Formula, Symmetry, System, experiment, Functional, Result
Mg₂CdSeS₂, No. 36, K incorporated on the Cd sublattice, -, "the study of a defect (r2SCAN+rVV10, against HSE06's band edges, with one trapped carrier's self-interaction removed)", defect formation energy at mid-gap under the most favorable growth conditions 1.35 eV
CaScO₂Cl, No. 12, -, -, DFT-r2SCAN, calculated density 2.92 g/cm3; decomposition energy ΔEd (compound minus competing phases) 21 meV per atom; atomisation energy per atom 6.01 eV per atom
CaCo2O4, I41/a, -, -, r2SCAN+U, K0 129 GPa
YTa(PO₄)₂(SeO₄), No. 9, -, -, DFT-r2SCAN, electron polaron level depth (E_CBM − ε_pol) 3.66 eV; stabilization energy due to electron self-trapping 1.76 eV
BeAl2O4, Pnma, -, band gap = 9.0 eV (approximate value), DFT-HSE06, calculated bandgap 8.38 eV
A15 V₃Ni, -, -, -, r2SCAN+rVV10, E_form -0.17 eV per atom
MgCd₂Te₃ (magnesium cadmium telluride), No. 9, (3 3 -1) surface plane, -, DFT-r2SCAN, surface energy γ 0.31 J/m^2
Zr₃TiTa₈N₁₆ (zirconium titanium tantalum nitride), No. 38, no spin, -, DFT-r2SCAN, atomic volume 11.0 Å^3/atom
CaGeI₄(1 0 0), No. 12, -, -, "HSE06, as a correction to r2SCAN+rVV10", ionization energy I from DFT-HSE06 6.39 eV; HSE06 electron affinity of the most stable surface 3.42 eV
Ag₃SbS₄, No. 31, neutral Ag vacancy, -, DFT-r2SCAN, vacancy-induced Δμ_tot 0.00 μB
vanadium pentoxide, No. 12, Cr incorporated on the vanadium sublattice, -, "r2SCAN+rVV10, against HSE06's band edges", EC − ED 1.74 eV; acceptor level above the VBM 3.00 eV; energy separation between the deepest defect level and the nearest band edge 1.40 eV; peak emission energy Eem of the defect 1.09 eV; classical capture barrier height in the configuration coordinate diagram 0.45 eV
Ba₂InSbO₆, No. 164, no spin, -, DFT-r2SCAN, atomic volume 14.8 Å^3/atom
Zr₃SiO(0 1 0), No. 63, slab: large, -, RPBE, Ead of H using RPBE -0.797 eV
Zn₂GaO₂N, No. 36, -, -, r2SCAN+rVV10, E_form -1.34 eV per atom
β-aluminum titanate, No. 63, "ion: Cu, by: interstitial, directions: 1", -, "HSE06 (on a learned potential's structures, which DFT didn't relax again where its forces were small, with any size correction from that potential's own relaxations, and in HSE06's lattice)", "Em (Cu_i, lowest-barrier path, HSE06) 1.15 eV"
magnesium oxide, -, "gap: G0W0, wavelength: 589, thickness: 500", electronic permittivity = 2.95 (square of refractive index), r2SCAN with independent particles and G0W0's gap, spread of the absorption onset energy E_onset between polarisations 0.00 eV; optical absorption coefficient α at 589 nm 0.00 per μm; theoretical maximum solar cell efficiency for a film 500 nm thick 0.0 %; IPA optical dielectric constant 2.65; νd 91.3